Experimentally, K4 Si23 (Pm-3n) has a density of 2.439 g/cm³ (single crystal, X-ray).
Q: What does r2SCAN give for K4 Si23 (Pm-3n, cubic)?
A: The density is 2.44 g/cm³, the energy above competing phases is 11 meV/atom, the cohesive energy is 4.13 eV/atom and the states at Fermi level is 0.37 per eV per atom.

Task: estimate the r2SCAN result for Co3 Nb2 V1 (P63/mmc, hexagonal).
Answer: density 8.64 g/cm³, energy above competing phases 15 meV/atom, cohesive energy 5.41 eV/atom and states at Fermi level 0.94 per eV per atom

Q: What does r2SCAN give for Cu2 Mn1 Te4 Zn1 (I-42m, tetragonal)?
A: The density is 5.79 g/cm³, the energy above competing phases is 62 meV/atom, the cohesive energy is 2.97 eV/atom and the states at Fermi level is 0.52 per eV per atom.

Task: estimate the r2SCAN+rVV10 result for Co1 Nb5 (Cmmm, orthorhombic).
Answer: density 8.67 g/cm³, energy above competing phases 52 meV/atom, cohesive energy 6.47 eV/atom and states at Fermi level 0.88 per eV per atom

Task: estimate the r2SCAN result for C1 N7 Ti8 (Fm-3m, cubic).
Answer: density 5.36 g/cm³, energy above competing phases 1 meV/atom, cohesive energy 6.75 eV/atom and states at Fermi level 0.38 per eV per atom

Q: What does r2SCAN give for In1 N3 Y4 (P63/mmc, hexagonal)?
A: The density is 5.95 g/cm³, the energy above competing phases is 31 meV/atom, the cohesive energy is 5.75 eV/atom and the states at Fermi level is 0.23 per eV per atom.

Task: estimate the PBEsol result for L12 Pt3Pb (Pm-3m).
Answer: density 19.55 g/cm³, energy above competing phases 25 meV/atom and states at Fermi level 0.31 per eV per atom

Experiment gives BaSnO3 (Pm-3m) a density of 7.24 g/cm³.
Task: estimate the r2SCAN+rVV10 result for cubic BaSnO3 (Pm-3m).
Answer: density 7.23 g/cm³, energy above competing phases -41 meV/atom and cohesive energy 5.41 eV/atom

Q: What does r2SCAN give for SiBrCl2 (C2/m)?
A: The density is 2.22 g/cm³, the energy above competing phases is 18 meV/atom and the cohesive energy is 3.32 eV/atom.

Q: What does r2SCAN give for B4 Ca2 Ir2 Ru3 (Fmmm, orthorhombic)?
A: The density is 8.87 g/cm³, the energy above competing phases is 66 meV/atom, the cohesive energy is 6.12 eV/atom and the states at Fermi level is 0.55 per eV per atom.

Task: estimate the r2SCAN+rVV10 result for Cu2Ga2Te3S (C2).
Answer: density 5.76 g/cm³, energy above competing phases 29 meV/atom and cohesive energy 3.50 eV/atom

Task: estimate the r2SCAN result for Cu4 Mn1 Te4 (I-42m, tetragonal).
Answer: density 6.47 g/cm³, energy above competing phases 19 meV/atom, cohesive energy 3.28 eV/atom and states at Fermi level 0.47 per eV per atom

Q: What does r2SCAN give for Al8 Zn1 (I4/mmm, tetragonal)?
A: The density is 3.30 g/cm³, the energy above competing phases is 18 meV/atom, the cohesive energy is 3.35 eV/atom and the states at Fermi level is 0.32 per eV per atom.

As measured, MgTi2O5 (Cmcm) has a density of 3.58 g/cm³.
Task: estimate the r2SCAN+U result for karrooite (MgTi2O5) (Cmcm).
Answer: density 3.64 g/cm³ and energy above competing phases -1 meV/atom

Q: What does r2SCAN+U give for Ni2V8O15 (C2/c)?
A: The density is 5.10 g/cm³, the energy above competing phases is 19 meV/atom and the states at Fermi level is 0.14 per eV per atom.

Q: What does r2SCAN give for Ge2 Sc5 (C2/c, monoclinic)?
A: The density is 4.03 g/cm³, the energy above competing phases is 59 meV/atom, the cohesive energy is 4.63 eV/atom and the states at Fermi level is 0.58 per eV per atom.